First-principles data

formula, space group, system, functional, remark, volume [Å³ per atom]
hexagonal CrO, #189, -, LDA, not the ground state; doubtful, 9.3
orthorhombic IrVTa5Sb, #25, -, r²SCAN, -, 17.2
Ti5Ni3, P4/mmm, -, r²SCAN, -, 14.3
hexagonal TaKO2, #194, -, SevenNet-0+D3(BJ) (machine-learned potential), -, 13.0
orthorhombic In4NSb3, #25, -, BEEF-vdW, -, 30.9
rhombohedral HgCd4S5, #166, -, r²SCAN, -, 20.5
VNi7, Fm-3m, +1% biaxial strain in the (001) plane, MEAM (force field), -, 11.7
trigonal HgCd7S6Se2, #156, -, r²SCAN, -, 26.4
BaAg2SiSe4, I-42m, -, GGA-PBEsol, -, 25.4
tetragonal SnAu2MgS4, #111, -, SCAN, -, 23.0
tetragonal CuUP2, #139, +1.5% equibiaxial strain in (001), HSE, doubtful, 17.2
orthorhombic NiCoHfSi2, #66, -, MACE-MPA-0 (machine-learned potential), -, 13.6